MgYbGa₄ in P6̄m2, no. 187, Ca_Yb, 1 in every 6 substituted by GGA-PBEsol (remark: doubtful) => average DOS within approximately ±0.4 eV of the Fermi level 1.031 states/eV per atom
Y₃NiCu₂Al₃ in P31m, no. 157, V_Al×, 27-atom supercell by v2-sregTM => average DOS within approximately ±0.4 eV of the Fermi level 0.730 states/eV per atom
Zr3Nb2Ge3 in P63/mcm, In substituting for Ge, 1 in 12 by HSE => average DOS within approximately ±0.4 eV of the Fermi level 0.432 states/eV per atom
NiPt₂I₉ in P321, no. 150 by r²SCAN => average DOS within approximately ±0.4 eV of the Fermi level 0.520 states/eV per atom, spin polarization near the Fermi level -29.00 %, highest spin moment of any atom 1.156 μB
Zr₂TiCo₂Si₃ in Cmc2₁, no. 36 by HSE12s => average DOS within approximately ±0.4 eV of the Fermi level 0.456 states/eV per atom, Zr₃Co₂Si₃–Ti₃Co₂Si₃ mixing energy (Cmcm endmembers as reference) 22.70 meV atom⁻¹
TaFePd₁₄ in P4/mmm, no. 123 by HSE => average DOS within approximately ±0.4 eV of the Fermi level 0.540 states/eV per atom, spin polarization near the Fermi level -28.73 %, highest spin moment of any atom 3.845 μB
Zr₃Pd₄Sb₄ in P1, no. 1 by GGA-PBEsol => average DOS within approximately ±0.4 eV of the Fermi level 0.363 states/eV per atom
Ni₃Ga₂Al in P3̄m1, no. 164, Zn_Ga, 1 in every 12 substituted by HSE => average DOS within approximately ±0.4 eV of the Fermi level 0.316 states/eV per atom
InAu₂Sb in P4/mmm, no. 123, Ge_Sb, 1 in every 8 substituted by HSE12s => average DOS within approximately ±0.4 eV of the Fermi level 0.372 states/eV per atom
Nb₂CuC MAX phase, Mo_Nb, 1 in every 16 substituted by HSE => average DOS within approximately ±0.4 eV of the Fermi level 0.489 states/eV per atom
KLaFe2O6 in P4/mmm, Zn substituting for Fe, 1 in 8 by MS0 => average DOS within approximately ±0.4 eV of the Fermi level 0.178 states/eV per atom, spin polarization near the Fermi level 1.94 %, M_tot per cell 22.06 μB, highest spin moment of any atom 3.065 μB
Ag₂Ti₂HfS₆ in P3̄1m, no. 162 by TM => average DOS within approximately ±0.4 eV of the Fermi level 0.572 states/eV per atom